DFT results

crystal	space group	functional	refr. index	n_max − n_min
VReO6	P1, #1	r2SCAN, of the electrons alone, at long wavelengths	2.555	0.862
Na3Li4Zn3Cl13	P63, #173	r2SCAN, of the electrons alone, at long wavelengths	1.590	0.014
Zn2ScNbO6	R3, #146	r2SCAN, of the electrons alone	2.207	0.052
TlLuSi2O7	C2, #5	r2SCAN, of the electrons alone, at long wavelengths	1.892	0.124